formula & space group & case & theory & remark & ΔE$_{sub}$ [eV] \\
\hline
HgNaRb$_{2}$F$_{6}$ & No. 87 & Ba$_{Rb}$, on 1 of 6 sublattice sites & HSE06 & - & -6.17 \\
Al$_{2}$CuNiPt$_{2}$Ti$_{2}$ & No. 115 & Zn$_{Cu}$, on 1 of 4 sublattice sites & HSE06 & - & 0.19 \\
Ga$_{2}$Zn$_{3}$Se$_{6}$ & No. 146 & In$_{Zn}$, on 1 of 9 sublattice sites & TM & doubtful: it includes the strain energy of another functional's geometry & 1.47 \\
K2S2O5 & P21/m & N substituting for O (site 1 of 3), 1 in 20 & r2SCAN & - & 4.33 \\
Ni$_{2}$Pt$_{3}$Fe$_{7}$ & No. 10 & Co$_{Fe}$ (site 4 of 5), on 1 of 14 sublattice sites & r2SCAN & doubtful: it includes the strain energy of another functional's geometry & 0.01 \\
AlTa$_{5}$Si$_{2}$ & No. 69 & Pb$_{Al}$, on 1 of 4 sublattice sites & HSE06 & - & 2.14 \\
Ni$_{3}$ZrS$_{3}$ & No. 148 & Pd$_{Ni}$, on 1 of 12 sublattice sites & r2SCAN & doubtful: it includes the strain energy of another functional's geometry & 0.57 \\
GaRbFr$_{2}$F$_{6}$ & No. 225 & Al$_{Ga}$, on 1 of 4 sublattice sites & SCAN+rVV10 & doubtful: it includes the strain energy of another functional's geometry & -3.96 \\
HfZrCN & I-4m2 & B substituting for C, 1 in 8 & HSE06 & - & 0.81 \\
Sc3GaO & Pm-3m & S substituting for O, 1 in 7 & PBEsol & - & 4.03 \\
AlZn$_{4}$Au$_{3}$Sr$_{2}$ & No. 21 & Ga$_{Au}$ (5-fold site), on 1 of 9 sublattice sites & N12 & doubtful: it includes the strain energy of another functional's geometry & 0.33 \\
Au3In4Sb2 & P3m1 & Zn substituting for Au (next to 7 In and 1 Sb), 1 in 12 & r2SCAN & doubtful & 0.84 \\
Fr2TaCl6 & Fm-3m & S substituting for Cl, 1 in 24 & PBEsol & - & 0.31 \\
AgIrSc$_{2}$ & No. 123 & Pt$_{Ag}$, on 1 of 8 sublattice sites & PBEsol & - & -1.97 \\
NbTaY$_{2}$O$_{8}$ & No. 8 & vanadium atom occupying a tantalum lattice site, on 1 of 4 sublattice sites & vdW-DF-C09 & doubtful: it includes the strain energy of another functional's geometry & 2.21 \\
D019 SnTi$_{3}$ & - & Ge$_{Sn}$, on 1 of 6 sublattice sites & PBEsol & - & -0.32 \\
WCa$_{3}$O$_{6}$ & No. 148 & Br$_{O}$ (site 2 of 2), on 1 of 24 sublattice sites & PBEsol & - & 3.56 \\
Mg$_{2}$C$_{3}$ & No. 58 & Y$_{Mg}$, on 1 of 16 sublattice sites & LAK & doubtful: it includes the strain energy of another functional's geometry & 0.36 \\
Mn5Si3-type V$_{5}$Si$_{3}$ & - & Nb$_{V}$ (15-fold site), on 1 of 20 sublattice sites & PBEsol & - & -0.47 \\
TiFe2Al5 & I4/mmm & Ge substituting for Al (13-fold site), 1 in 20 & PBEsol & doubtful: it relaxed to a cell whose proportions differ from the given one's by over 8% & 0.01 \\
Pt$_{3}$RhCa$_{2}$ & No. 166 & Ir$_{Pt}$, on 1 of 12 sublattice sites & PBEsol & - & 0.70 \\
Sn$_{2}$La$_{2}$O$_{7}$ & No. 227 & Si$_{O}$ (next to 2 Sn), on 1 of 28 sublattice sites & r2SCAN & - & 9.48 \\
AuNb & No. 67 & vanadium atom occupying a niobium lattice site, on 1 of 16 sublattice sites & HSE06 & - & 0.37 \\
B2 AlRh & No. 221 & Pt$_{Rh}$, on 1 of 16 sublattice sites & r2SCAN & - & 0.53 \\